Calculated properties

Crystal; Symmetry; Functional; ΔEf [eV/atom]
orthorhombic Sr2C3; Pnnm; r2SCAN; -0.17
monoclinic Y2NiSiO6; C2/m; r2SCAN+U; -3.13
trigonal BaSn2AsN; P-3m1; r2SCAN; -0.46
monoclinic MgBePN3; Cc; r2SCAN; -1.05
Mg7VO8; R-3m; r2SCAN+U; -2.93
VMo3N4; P-6m2; r2SCAN; -0.65
tetragonal KSbN2; I-42d; r2SCAN+rVV10; 0.03
tetragonal CoNi2P; I-4; PBEsol; -0.50
Pd8InBi2; Immm; r2SCAN; -0.33
Ge3WN4; Pmc21; r2SCAN; -0.25
trigonal Ni9Cu3Ge10Si2; P3; r2SCAN+rVV10; -0.01
orthorhombic CaZnSn2; Cmcm; r2SCAN; -0.34
Sn3O2; P21; r2SCAN+rVV10; -1.14
Au2SbI; P-1; r2SCAN+rVV10; -0.08
monoclinic BiSc2O5; C2/c; r2SCAN+rVV10; -2.82
orthorhombic NaSbO3; Ima2; r2SCAN; -1.43